formula & space group & system & functional & result \\
\hline
cubic Hf3Au & #223 & - & rSCAN & density of states within about 0.2 eV of the Fermi energy 0.851 states/eV per atom \\
rhombohedral LiCaRuGa3 & #160 & biaxially strained by +1.5% in the (0001) plane, cell otherwise fixed & DFT-LDA & density of states within about 0.2 eV of the Fermi energy 0.645 states/eV per atom \\
BaAuZn2Ga & Imm2 & at 2 GPa & DFT-LDA & density of states within about 0.2 eV of the Fermi energy 0.540 states/eV per atom \\
tetragonal TiNiPd2 & #123 & at 3 gigapascals & HSE06 hybrid DFT & density of states within about 0.2 eV of the Fermi energy 0.274 states/eV per atom; ⟨vF⟩ 3.207 10⁵ m/s \\
trigonal Ta2Nb4C3 & #156 & - & vdW-DF3-opt1 & density of states within about 0.2 eV of the Fermi energy 0.335 states/eV per atom \\
tetragonal CaCu5Si & #123 & - & LDA (VWN) & density of states within about 0.2 eV of the Fermi energy 0.274 states/eV per atom \\
rhombohedral ordered Sn0.5Ge0.2Si0.3 & #160 & at 3 gigapascals & DFT (PBEsol) & density of states within about 0.2 eV of the Fermi energy 0.198 states/eV per atom \\
cubic NbW3 & #225 & - & WC & density of states within about 0.2 eV of the Fermi energy 0.413 states/eV per atom; ⟨vF⟩ 8.021 10⁵ m/s \\
monoclinic Pd5PtAg2 & #10 & - & DFT-LDA & density of states within about 0.2 eV of the Fermi energy 1.392 states/eV per atom \\
MnNi3Ga2 & P-3m1 & +1.5% biaxial strain in the (0001) plane, other dimensions held & r2SCAN+rVV10 & density of states within about 0.2 eV of the Fermi energy 0.598 states/eV per atom; spin polarization P close to the Fermi level -30.46 %; largest atomic spin magnetic moment 3.834 μB; E_strain 6.825 meV/atom; half-trace of the in-plane stress tensor (compression negative) 5.824 GPa \\
tetragonal YTe & #129 & in the unit cell of ScTe & r2SCAN meta-GGA & density of states within about 0.2 eV of the Fermi energy 0.461 states/eV per atom; ⟨vF⟩ 5.331 10⁵ m/s; unscreened plasma energy averaged over polarisation directions 3.881 eV; bare in-plane plasma frequency ωp,ab 4.560 eV; ωp ∥ c 1.901 eV; bulk resistivity × MFP, directional mean 19.35 10⁻¹⁶ Ω m² \\
rock-salt InSe & #225 & +3% uniaxial deformation along [001] & DFT-LDA & density of states within about 0.2 eV of the Fermi energy 0.442 states/eV per atom; ⟨vF⟩ 9.035 10⁵ m/s; E_strain 3.581 meV/atom; axial stress under uniaxial loading (tensile positive) 1.480 GPa \\
LaPtCu4 & P-6m2 & on the lattice of SrPtCu4 & DFT-LDA & density of states within about 0.2 eV of the Fermi energy 0.500 states/eV per atom \\
tetragonal Ta5Re & #123 & - & rev-vdW-DF2 & density of states within about 0.2 eV of the Fermi energy 0.843 states/eV per atom \\
trigonal Zn2In3 & #164 & - & DFT (PBEsol) & density of states within about 0.2 eV of the Fermi energy 0.393 states/eV per atom; unscreened plasma energy averaged over polarisation directions 8.427 eV; bare in-plane plasma frequency ωp,ab 7.956 eV; ωp ∥ c 9.297 eV; bulk resistivity × MFP, directional mean 9.244 10⁻¹⁶ Ω m²; bulk resistivity × MFP, basal plane 10.04 10⁻¹⁶ Ω m² \\
rhombohedral SnIn2Te4 & #166 & - & r2SCAN+SOC & density of states within about 0.2 eV of the Fermi energy 0.246 states/eV per atom \\